Simulation summary

* ordered Cd0.5Hg0.5Te0.375S0.125Se0.5 in R3m: GGA-PBE energy of mixing ΔE_mix (reference states: CdHgSSe and CdHgTeSe, both in space group R3m) 6.755 meV/atom
* ordered Cd0.5Hg0.5Te0.25S0.25Se0.5 in Pm: Stillinger-Weber (force field) energy of mixing ΔE_mix (reference states: CdHgSSe and CdHgTeSe, both in space group R3m) 9.296 meV/atom